Calculated properties

## cubic tungsten (Im-3m, cubic), Mn replacing W at a ⟨100⟩ dislocation of edge character, ⟨100⟩(011) slip system, dislocation line along ⟨011⟩, one defect every 8.9 Å along the dislocation
PBEsol results
shortest interatomic distance to Mn in the bulk crystal: 2.71 Å
net charge on the manganese atom from Löwdin population analysis, in the bulk: 0.44 e
m_Hirshfeld(Mn) in the bulk: 1.85 μ_B

## NbP (I41md), free-standing 1.21 nm diameter [100] nanowire, 24 atoms per repeat, as Nb12P12, 300 K, current along the wire
RPBE on rescaled r2SCAN geometries results
remark: not checked against measurements; functionals differ widely on its moments; another spin state competes
ballistic conductance Gb: 5.35 G₀
Sharvin conductance per unit cross section GSh/A: 0.356 ×10¹⁵ S/m²
ballistic conductance per area normalized to the bulk value: 5.74
ratio of electrical conductivity to that of the bulk for a common constant relaxation time: 2.81

## amorphous SiO2 surface with 4.1 OH groups per nm², band of the bend of OH bonded to Si (mixed with the motion of the slab's own bonds; the 3rd highest in wavenumber of 3 such; 2 modes per cell) at the reacting site after the step O-H* + O-MoOCl3* → (O)2MoOCl2* + HCl (earlier: MoOCl4 binds at O-H and loses Cl as HCl), cell area 1.5 nm²
r2SCAN+rVV10 results
remark: one small patch, and a learned potential made the glass; the product may have lower forms
relative weight of the specified vibration in the band: 65 %

## gas-phase ion-pair formation e⁻ + Se(NEtMe)2 → Se(NEtMe)⁻ + NEtMe⁺ (rearranged) + e⁻
CCSD(T)//ωB97X-D3(BJ) results
remark: not checked against measurements
0 K thermochemical threshold energy: 5.55 eV

## (111)-oriented polar orthorhombic HfO2 (space group Pca2_1) between short-circuited (0001)-oriented ruthenium electrodes, 6 cation planes thick, hcp Ru strained to fit the film, abrupt single-domain model, polarization counted from cubic fluorite, with 1/2 N added for each outermost cation at its top interface, polarized toward the top interface, planes counted from the interface that the polarization points away from
r2SCAN+rVV10 results
remark: not checked against measurements
N(EF) in cation plane 1: 0.089 per eV per cation
N(EF) in cation plane 2: 0.0045 per eV per cation
N(EF) in cation plane 3: 0.00022 per eV per cation
N(EF) in cation plane 4: 0.00015 per eV per cation
N(EF) in cation plane 5: 0.0029 per eV per cation
N(EF) in cation plane 6: 0.059 per eV per cation

## reaction Hf(NH2)Cp2* → HfCp2(NH)* + H* on Hf/N-terminated HfN(100)
optB88-vdW//rev-vdW-DF2 results
remark: this method puts whole depositions too far uphill; an adsorbate's ring lies on the surface, and has nearly left its metal
ΔE of reaction with adsorbates at infinite separation: -0.58 eV

## fluorinated monoclinic HfO2(-111), with 18.3 F per nm², after adding 3.1 HF per nm², one impact of a neutral 25 eV Ar atom, normal incidence, aimed 0.1 Å from the highest Hf atom, on a line passing 0.82 Å from an F 1.7 Å above the top and 0.10 Å from an Hf at the top, slab at 0 K
RPBE molecular dynamics results
remark: not checked against measurements; one trajectory, not a mean
maximum depth d_max of Ar below the topmost host atom (negative above it): -1.60 Å
peak recoil energy among slab atoms: 12.12 eV

## reaction Rh(acac)(cod)* → Rh(cyclo[CCH2CH2CHCHCH2CH2CH])(acac)* + H* on Rh(211) precovered with 11.2 B per nm², 1.78 nm² cell, acac: acetylacetonate, cod: 1,5-cyclooctadiene
r2SCAN+rVV10//rev-vdW-DF2 results
remark: the same calculation in rev-vdW-DF2 missed its lab check on clean surfaces' barriers; the slab's lower magnetic state isn't used
apparent activation barrier, referenced to the gas-phase reactant: -3.08 eV

## initial complex formed between CuCl and SiHCl in the gas phase en route to the insertion product Cu(SiHCl2), S = 0
ωB97X-D3(BJ) results
entropy relative to the separated reactants at 298 K and 1 bar: -142.4 J/(mol K)
sum of Hirshfeld charges on the atoms of the first reactant: -0.18 e

## bare wurtzite ZnO(10-10), reaction SiH2Cl2 → SiH2Cl* + Cl* (dissociative adsorption), 1.34 nm² supercell
r2SCAN+rVV10 results
slab HOMO energy vs. vacuum before reaction: -5.91 eV
vacuum-referenced LUMO level of the slab prior to the reaction: -4.68 eV

## otherwise bare AlN(10-10), reaction H2(g) + C2H5* → H* + C2H6(g) (exchange with a surface group; the molecule's H atom bonds to the surface group's C atom, and the rest of the molecule stays on the surface) at a surface Al atom, with an H-terminated N neighbour, 1.23 nm² supercell
rev-vdW-DF2//r2SCAN+rVV10 results
remark: not checked against measurements
activation barrier from the adsorbed state: 0.84 eV
ΔETS with reactants at infinite separation as reference: 0.62 eV
reverse activation energy from the adsorbed products: 1.13 eV

## Cl on N's site beside Cl on N's site in free-standing monolayer h-BN
dielectric-dependent range-separated hybrid r2SCAN results
remark: the same atoms are lower as another defect; the conduction band edge is a weakly bound state; an unsure charge correction; a charge is only barely stable; such values missed their lab check
charge-state transition level (2-/1-) under the CBM: 0.09 eV

## reaction Ru(cymene)(chd)* → Ru(chd)* + cymene* on Ru(10-15) precovered with 0.6 cymene per nm², 1.69 nm² cell, chd: 1,3-cyclohexadiene, cymene: p-cymene
harmonic transition-state theory on optB88-vdW//rev-vdW-DF2 results
remark: the same calculation in rev-vdW-DF2 missed its lab check on clean surfaces' barriers; an adsorbate's ring lies on the surface, and has nearly left its metal; it may split as it lands; the barrier may be far too high, as the path may not begin at the reactant's lowest pose; the search may have missed a lower arrangement of the layer; may be too fast, as any rise to the separated fragments isn't counted
lg(k_fwd/s⁻¹) at 200 °C: 5.2
lg(k_fwd/s⁻¹) at 300 °C: 6.5
lg(k_fwd/s⁻¹) at 400 °C: 7.4

## cubic scandium trialuminide (Pm-3m, cubic), L12, balanced biaxial stretching of the (100) plane (equal strains), normal direction free to relax
r2SCAN results
remark: past the first instability in r2SCAN
average biaxial true stress at 10% equibiaxial strain: 12.4 GPa
average biaxial true stress at 10.5% equibiaxial strain: 12.3 GPa
average biaxial true stress at 11% equibiaxial strain: 9.81 GPa
average biaxial true stress at 12% equibiaxial strain: 8.08 GPa

## vanadium-doped SnO2 (space group P42/mnm) with 4.17% of the tin substituted (1.1×10²¹ dopant atoms/cm³), periodically repeated neutral dopants, lattice constants fixed at the undoped r2SCAN values, no SOC
TASK on r2SCAN geometries results
remark: not checked against measurements
mean energy of the majority-spin V d level in the conduction band relative to the VBM: 4.57 eV
bottom of the V d level in the majority-spin channel of the conduction band, relative to the valence band maximum: 4.10 eV
top of the V d level for majority spin inside the conduction band, VBM-referenced: 5.03 eV
occupation of the V d level in the conduction band in the majority-spin channel: 0.0 %
localization on V of the majority-spin V d level in the CB: 57 %

## hydroxylated β-Ga2O3(010) with 5.8 terminal and 5.8 bridging OH per nm², etch step *Ga + *OH + HI(g) → *Ga-I + H2O(g) (HI turning OH into H2O), 1.37 nm² surface cell
r2SCAN+rVV10 results
remark: the saddle covers only a later part of the step; so low a frequency is only rough
lower bound on the imaginary frequency of the transition state: 30 1/cm